First-principles data

* Sr2CaTi3O9 (P4/mmm, No. 123), under an applied pressure of 1.5 GPa: DFT-PBEsol volume strain ε_V -0.784 %
* Mg2Zn3O5 (R3m), at 4 GPa: DFT-PBE volume strain ε_V -2.987 %
* Mg2Zn5O7 (R3m, No. 160), under an applied pressure of 16 GPa: DFT-r2SCAN volume strain ε_V -8.690 %
* GaB3As2Sb2 (P3m1, No. 156), under an applied pressure of 4 GPa: DFT-PBEsol volume strain ε_V -3.722 %
* InBa2NbO6 (P4/mmm, No. 123), under an applied pressure of 1.5 GPa: DFT-r2SCAN volume strain ε_V -0.974 %
* Cu3O2Se (P-6m2, No. 187), under an applied pressure of 5 GPa: DFT-PBEsol volume strain ε_V -4.031 %
* In3P2Sb (I-4m2, No. 119), under an applied pressure of 1.5 GPa: DFT-PBEsol volume strain ε_V -2.484 %
* GaInNAs (R3m, No. 160), under an applied pressure of 1 GPa: rVV10 volume strain ε_V -1.956 %
* NbMoN2 (P-3m1, No. 164), under an applied pressure of 5 GPa: DFT-r2SCAN volume strain ε_V -1.415 %
* Sc2Y2AlN5 (R3m, No. 160), under an applied pressure of 20 GPa: DFT-PBEsol volume strain ε_V -8.218 %
* dimagnesium silicate (I4/mmm, No. 139), under an applied pressure of 2.5 GPa: DFT-PBE volume strain ε_V -1.330 %
* WGeSi (I4mm), at 3 GPa: DFT-r2SCAN volume strain ε_V -1.378 %